DFT results

Q: What does DFT (r2SCAN) give for Cd5S2Se2Te [Imm2]?
A: The electron effective mass m* is 0.11 m0.